{"formula": "α-cristobalite SiO2(101) with 4.9 single silanols per nm²", "case": "band of the Si-O stretch of O bonded to Hf and Si (one mode per cell) at the reacting site after the step O-H* + HfCp(NMe2)3 → O-Hf(NMe2)3* + CpH, 1.6 nm² cell", "xc": "PBEsol", "remark": "not checked against measurements; the product may have lower forms", "IR band intensity per simulation cell (electric field along the surface normal) [km/mol]": 180}